Chevrel phase Mo6InS8: calculated and measured properties

Lattice constant a. Experiment gives 9.46 Å (rhombohedral, hexagonal axes). Calculations give 9.207 Å with PBEsol.

Lattice constant c. Experiment gives 10.68 Å (rhombohedral, hexagonal axes). Calculations give 10.98 Å with PBEsol.